First-principles data

## amorphous mixed oxide of indium, gallium and zinc in the atomic proportions 2:2:1, O atom (bonded to 1 In and 2 Ga; 3.58 Å from the defect) at interstitial H (charge -1; as a hydroxyl; nearest metals Zn at 2.5 Å, Ga at 2.5 Å, In at 2.7 Å, Ga at 2.8 Å and Ga at 2.8 Å)
r²SCAN results
remark: not checked against measurements; a learned potential made the glass; metals trap two of the electrons, and in HSE06 such forms are almost never as stable as charge +1; without the cell's charged background, about 0.2 eV higher per unit of positive charge; with the core hole its sign may differ
initial-state O 1s core-level shift (CLS) from the mean O binding energy in the defect-free film: 0.54 eV
initial-state chemical shift of the O 1s XPS binding energy from the same atom's defect-free value: -0.14 eV

## a-MoO₃ with 4.1 OH/nm² (Mo native oxide model), MoOCl4 adsorbed, 1.46 nm² cell
optB88-vdW//r2SCAN+rVV10 results
remark: not checked against measurements; one patch of a glass that a learned potential made
adsorption energy for molecular (undissociated) adsorption, negative if favourable: -0.98 eV

## E-phase NiTiSi, r2SCAN structure, axes b < a < c
r2SCAN + Boltzmann transport with a constant mean free path results
remark: this method missed its lab check; the bands' parts of the mean Hall coefficient nearly cancel, so unequal scattering could change even its sign
ordinary RH at 295 K (H ∥ a, low-field limit, negative if electron-like): -136 ×10⁻¹⁰ m³/C
ordinary Hall coefficient R0 at 295 K in a weak field parallel to b (negative for electron-like carriers): 49.1 ×10⁻¹⁰ m³/C
RH (ordinary, B → 0, B ∥ c, T = 295 K, negative if electron-like): 37.5 ×10⁻¹⁰ m³/C
orientationally averaged weak-field ordinary Hall coefficient at 295 K: -16.4 ×10⁻¹⁰ m³/C

## a-InGaZnO₄ slab with 6.9 surface OH per nm², reaction [C4H9S]* + MoO2Cl2 → Cl* + [C4H9S]MoO2Cl at a full inhibitor layer of butanethiol (bound by BuSH + OH* → C4H9S* + H2O; 5.2 per nm²), 1.16 nm² cell
rev-vdW-DF2//r2SCAN+rVV10 results
remark: not checked against measurements; one patch of a glass that a learned potential made; the slab has a lower form; the top may be a constrained point on the way into the layer
transition-state energy relative to the separated reactants: 0.09 eV